Simulation summary

initially clean Mo(100) with 7.6 S atoms added per nm², recoil ejection of S from the surface, 0.79 nm² slab at 0 K, outermost S with 5 bonds to substrate Mo, launched at 5.938 eV along the outward normal, single run; r²SCAN molecular dynamics; displacement of S along the outward surface normal after 9 fs 0.52 angstrom; displacement of S along the outward surface normal after 19.42 fs 1.06 angstrom; displacement of S along the outward surface normal after 32.62 fs 1.58 angstrom; displacement of S along the outward surface normal after 47.56 fs 2.02 angstrom; displacement of S along the outward surface normal after 71.45 fs 2.54 angstrom; displacement of S along the outward surface normal after 101.17 fs 3.05 angstrom